Simulation summary

HSE06+D3(BJ) gives C₃₄H₂₄S₂ (space group C2/c, #15) a calculated lowest direct band-gap energy E_dir of 1.390 eV.
r2SCAN meta-GGA predicts that Ru₄IrCu₃Al₈ (space group Amm2, #38) has a formation enthalpy of -0.65 eV per atom.